First-principles data

crystal; case; functional; remark; result
Mg replacing Ti at the (131) twin boundary in C54-phase TiSi2; 1 solute atom per 0.73 nm², axes chosen with a < b < c; GGA-PBEsol; not checked against measurements; minimum segregation energy over all sites, relative to a substitutional site in bulk TiSi2 (negative if bound) -0.49 eV
Mn in place of Ti at the coincidence-lattice heterointerface of C54 TiSi2(001) and a graphene bilayer; substituting on the most compressed Ti site, one solute atom per 0.59 nm², matched at 1:4 surface cells, rotated by 0.1°, graphene strained by -2.8% and -3.4%, with a the shortest axis and c the longest; r²SCAN+rVV10; "not checked against measurements; an idealized interface, with no sites tried inside the graphene"; solute segregation energy, referenced to a substitutional site in bulk TiSi2 (negative values favour segregation) -0.08 eV
Ru substituting for Ti at the coincidence interface of C54 TiSi2(001) with Ru(0001); substituting on the most open Ti site, one solute atom per 0.79 nm², matched at 1:3 surface cells, rotated by 29.9°, Ru strained by 2% and 1.4%, with a the shortest axis and c the longest; r²SCAN; "not checked against measurements; an idealized interface, with no sites tried inside the Ru"; solute segregation energy, referenced to a substitutional site in bulk TiSi2 (negative values favour segregation) 0.06 eV
substitutional Mn on a Ti site at the C54 TiSi2(001)/Si-terminated 3C-SiC(111) coincidence interface; solute on the Ti sublattice 1.2 Å from the interface plane, one solute atom per 0.59 nm² of interface, 3:7 surface-cell coincidence, in-plane rotation of 10.7°, in-plane strains of 1.6% and 1% in SiC, a the shortest and c the longest lattice vector; r²SCAN; "not checked against measurements; an idealized interface, with no sites tried inside the SiC"; solute segregation energy, referenced to a substitutional site in bulk TiSi2 (negative values favour segregation) -0.76 eV
S in place of Si at the coincidence-lattice heterointerface of C54 TiSi2(001) and N-terminated TiN(111); one solute atom in 1.38 nm², cells matched 7:19 at the surfaces, in-plane twist 4.2°, TiN strains -3.1% and -3.6%, abc setting ordered shortest to longest; GGA-PBEsol; "not checked against measurements; an idealized interface, with no sites tried inside the TiN"; minimum segregation energy over all sites, relative to a substitutional site in bulk TiSi2 (negative if bound) -0.45 eV
S-for-Ti substitutional defect at the coincidence heterointerface between C54 TiSi2(001) and N-terminated wurtzite AlN(000-1); one solute atom in 0.79 nm², cells matched 4:9 at the surfaces, in-plane twist 0.1°, AlN strains 2.5% and 1.9%, abc setting ordered shortest to longest; RPBE; "not checked against measurements; an idealized interface, with no sites tried inside the AlN; the solute relaxes over 1 Å off that site"; minimum segregation energy over all sites, relative to a substitutional site in bulk TiSi2 (negative if bound) -2.26 eV